Computed values

4H-silicon carbide (space group P63mc), (C_Si–F_C) defect complex, on a hexagonal Si lattice site and a quasi-cubic C lattice site, total spin moment 0 μB in the +1 charge state and 1 μB in the 0 charge state | DD-r2SCAN (remark: may be a broken-symmetry spin state; other motions may carry the capture; the carrier changes its orbital on the way; one vibration describes it poorly; such barriers missed their lab check, and real ones can be far lower) | Marcus barrier for conduction-band electron capture by the +1 charge state: 0.11 eV
wurtzite gallium(III) nitride (space group P63mc), (Zn_Ga–V_Ga) defect complex, overall spin moment 3 μB when the defect charge is -1, 2 μB when it is -2 | HISS (remark: the spin is unsure; the pair isn't bound at some charges; such barriers missed their lab check, and real ones can be far lower) | Marcus barrier for conduction-band electron capture by the -1 charge state: 0.56 eV | activation barrier for capture of a hole at charge -2, Marcus model: 0.69 eV
beta-gallia (space group C2/m), (Ca_Ga–V_O) defect complex, CN(Ga site) = 6 O at 2.00 Å on average, CN(O site) = 3 Ga at 1.87 Å on average, total moment 1 μ_B in the 0 charge state and 0 μ_B in the -1 charge state, using the metastable structure of the 0 charge state | r2SCAN (remark: one charge is never the lowest (negative U); the host also self-traps holes; such barriers missed their lab check, and real ones can be far lower) | activation barrier for capture of a hole at charge -1, Marcus model: 0.00 eV
monoclinic hafnium dioxide (space group P21/c), (Ba_Hf–Ta_Hf) defect complex, overall spin moment 1 μB when the defect charge is -2, 2 μB when it is -3 | r2SCAN (remark: the spin is unsure; the pair isn't bound at some charges; one charge would lose its carrier to a band; from an extrapolated curve; such barriers missed their lab check, and real ones can be far lower) | Marcus barrier for conduction-band electron capture by the -2 charge state: 0.27 eV
zinc-blende gallium(III) arsenide (space group F-43m), (S_As–V_As) defect complex, overall spin moment 0 μB when the defect charge is 0, 1 μB when it is -1 | HISS (remark: the same atoms are lower as another defect; it has rearranged away from the named sites; one vibration describes it poorly; other motions may carry the capture; such barriers missed their lab check, and real ones can be far lower) | activation barrier for capture of a hole at charge -1, Marcus model: 0.01 eV
diamond cubic silicon, (S_Si–Sb_Si) defect complex, overall spin moment 0 μB when the defect charge is +1, 1 μB when it is 0 | HSE06 (remark: it has rearranged away from the named sites; depends on the cell's size; such barriers missed their lab check, and real ones can be far lower) | Marcus barrier for conduction-band electron capture by the +1 charge state: 0.01 eV
alpha-aluminium oxide (space group R-3c), point defect Zr_Al, overall spin moment 0 μB when the defect charge is +1, 1 μB when it is 0 | HSE06 (remark: the carrier changes its orbital on the way; such barriers missed their lab check, and real ones can be far lower) | Marcus barrier for conduction-band electron capture by the +1 charge state: 0.14 eV